WC gives Lu2TaNbO8 (space group P2) (remark: doubtful: it includes the strain energy of another functional's geometry) a formation energy referenced to the P2/c phases of LuTaO4 and LuNbO4 of 0.181 meV atom⁻¹.